Simulation summary

| Formula | Symmetry | Theory | Result | expt. |
|---|---|---|---|---|
| LiAlSe2 | Pna21 | r2SCAN+rVV10 | mass density 3.47 g/cc; energy relative to competing phases -91 meV per atom; atomisation energy per atom 3.94 eV/atom | - |
| chalcopyrite CdSiAs2 | - | DFT (PBE) | mass density 4.88 g/cc; energy relative to competing phases -26 meV per atom; atomisation energy per atom 2.94 eV/atom | density = 5.12 g/cm³ (chalcopyrite, X-ray density, X-ray diffraction) |
| Y2Fe3Co | R-3m | r2SCAN meta-GGA | mass density 6.81 g/cc; energy relative to competing phases 41 meV per atom; atomisation energy per atom 4.54 eV/atom; Fermi-level density of states 0.29 per eV per atom | - |
| EuAu2 | Imma, no. 74 | r2SCAN meta-GGA | mass density 12.84 g/cc; atomisation energy per atom 3.83 eV/atom; Fermi-level density of states 0.42 per eV per atom | - |